First-principles data

K2ScPuO6 in Fm-3m by r2SCAN+U -> magnetization M 0.00 μB per atom
Hf2PdGe2 in C2/m by r²SCAN -> absorptive part of the interband relative permittivity at 0.5 eV 61, absorptive part of the interband relative permittivity at 0.75 eV 35, absorptive part of the interband relative permittivity at 1 eV 25, absorptive part of the interband relative permittivity at 1.25 eV 24, absorptive part of the interband relative permittivity at 1.5 eV 23, absorptive part of the interband relative permittivity at 2 eV 20
WO3 in R-3c by HSE -> theoretical Eg^dir 2.15 eV, bandgap calculated with spin–orbit coupling (SOC) 2.02 eV, theoretical minimum vertical band gap in the presence of SOC 2.05 eV; vs observed: WO3 (P21/c): smallest direct gap = 3.5 eV (direct optical gap, photoelectrochemical); WO3 (phase not stated): band gap = 2.8 eV (indirect, approximate)
V6O5F19 in P1 by HSE -> theoretical energy gap 3.50 eV